When BiTeI [P3m1] is calculated with PBE+D3, the frequency of the highest optical mode at Γ with LO–TO splitting is 153 cm-1. Experiment gives NaF (Fm-3m) a zone-centre LO phonon of 414 cm⁻¹ (infrared reflectivity oscillator fit). When villiaumite (NaF) is calculated with BLYP, the frequency of the highest optical mode at Γ with LO–TO splitting is 388 cm-1 and the wavenumber of the LO mode at the zone centre is 388 cm-1. We ran r2SCANh on gurimite (Ba3V2O8) and found that its frequency of the highest optical mode at Γ with LO–TO splitting is 953 cm-1. When xenotime HoPO4 is calculated with LDA, the frequency of the highest optical mode at Γ with LO–TO splitting is 1191 cm-1. Experiment gives GaP (F-43m) a zone-centre LO phonon of 403 cm⁻¹ (zincblende, Raman). When GaP is calculated with BLYP, the frequency of the highest optical mode at Γ with LO–TO splitting is 362 cm-1 and the wavenumber of the LO mode at the zone centre is 362 cm-1. We ran LDA on spinel ZnFe2O4 [Fd-3m] (remark: the same as without the splitting, since it is a metal in LDA) and found that its frequency of the highest optical mode at Γ with LO–TO splitting is 711 cm-1. When Ti2AlC MAX phase [P63/mmc] is calculated with vdW-DF3-opt2 (remark: the same as without the splitting, since it is a metal in vdW-DF3-opt2), the frequency of the highest optical mode at Γ with LO–TO splitting is 652 cm-1. When BaMnO3 [P63mc] is calculated with r2SCAN+D3 (remark: with HSE06's ε∞), the frequency of the highest optical mode at Γ with LO–TO splitting is 699 cm-1. When chalcopyrite CuGaS2 is calculated with PBE+D3, the frequency of the highest optical mode at Γ with LO–TO splitting is 384 cm-1. Measurements on RbBr (Fm-3m) find a zone-centre LO phonon of 129 cm⁻¹ (at 77 or 295 K). We ran HSE on NaCl-type RbBr and found that its frequency of the highest optical mode at Γ with LO–TO splitting is 120 cm-1 and its wavenumber of the LO mode at the zone centre is 120 cm-1. When spinel ZnCr2S4 [Fd-3m] is calculated with r2SCAN+D4 (remark: with HSE06's ε∞), the frequency of the highest optical mode at Γ with LO–TO splitting is 400 cm-1. When La2Hf2O7 pyrochlore is calculated with HSEsol, the frequency of the highest optical mode at Γ with LO–TO splitting is 775 cm-1. When MgAl2O4 spinel [Fd-3m] is calculated with B3LYP, the frequency of the highest optical mode at Γ with LO–TO splitting is 849 cm-1. Experiment gives BP (F-43m) a zone-centre LO phonon of 831 cm⁻¹ (sphalerite). When zinc blende BP [F-43m] is calculated with r2SCANh, the frequency of the highest optical mode at Γ with LO–TO splitting is 837 cm-1 and the wavenumber of the LO mode at the zone centre is 837 cm-1. As measured, PbF2 (Fm-3m) has a zone-centre LO phonon of 340 cm⁻¹ (fluorite, 100 K). When PbF2 [Fm-3m] is calculated with B3LYP, the frequency of the highest optical mode at Γ with LO–TO splitting is 319 cm-1 and the wavenumber of the LO mode at the zone centre is 319 cm-1. We ran vdW-DF2 on Be [P63/mmc] (remark: the same as without the splitting, since it has no polar mode) and found that its frequency of the highest optical mode at Γ with LO–TO splitting is 693 cm-1. We ran PBE+D3 on tetragonal Na3PS4 [P-421c] and found that its frequency of the highest optical mode at Γ with LO–TO splitting is 550 cm-1. When covellite CuS is calculated with rev-vdW-DF2 (remark: the same as without the splitting, since it is a metal in rev-vdW-DF2), the frequency of the highest optical mode at Γ with LO–TO splitting is 429 cm-1. We ran LAK on 413 MAX phase AlTi4N3 (remark: the same as without the splitting, since it is a metal in LAK) and found that its frequency of the highest optical mode at Γ with LO–TO splitting is 602 cm-1. Measurements on CsI (Pm-3m) find a zone-centre LO phonon of 91 cm⁻¹ (CsCl type). We ran GGA-PBE on CsCl-type CsI [Pm-3m] and found that its frequency of the highest optical mode at Γ with LO–TO splitting is 79.1 cm-1 and its wavenumber of the LO mode at the zone centre is 79.1 cm-1. As measured, GaN (F-43m) has a zone-centre LO phonon of 742 cm⁻¹ (zincblende). When zinc blende GaN [F-43m] is calculated with r2SCANh, the frequency of the highest optical mode at Γ with LO–TO splitting is 751 cm-1 and the wavenumber of the LO mode at the zone centre is 751 cm-1. In experiments on GaAs (F-43m), the zone-centre LO phonon is 8.8 THz (single crystal, 298 K, time-domain terahertz emission). When GaAs is calculated with LDA, the frequency of the highest optical mode at Γ with LO–TO splitting is 286 cm-1 and the wavenumber of the LO mode at the zone centre is 286 cm-1. In experiments on KCl (Fm-3m), the zone-centre LO phonon is 212 cm⁻¹ (derived from TO frequency and measured dielectric constants, Lyddane-Sachs-Teller relation). When KCl is calculated with PBE0, the frequency of the highest optical mode at Γ with LO–TO splitting is 203 cm-1 and the wavenumber of the LO mode at the zone centre is 203 cm-1. When Ta3N5 [Cmcm] is calculated with LDA, the frequency of the highest optical mode at Γ with LO–TO splitting is 949 cm-1.